Calculated properties

Crystal; Symmetry; System; Functional; Result
Sr2PdIn2; C2/m; -; PBEsol; E_f -0.55 eV per atom
VSn; No. 139; -; r2SCAN; E_f -0.03 eV per atom
Ti2Pd2In; -; slab cut parallel to the (100) plane, thickness: approx. 11 Å, indexing: ordered cell, substitution: Pt for outermost Pd; HSE06; calculated band gap 0.00 eV
V9Cu; No. 65; -; HSE03; density of states N(E) averaged over approximately E_F ± 0.2 eV 1.050 states/eV per atom